* CaY4Rh5(110) surface (P4/mmm), 9.6 Å thick layer: optB88-vdW workfunction 3.75 eV
* Pt6Ag5(100) surface (C2/m), 7.4 Å thick layer: PBEsol workfunction 5.40 eV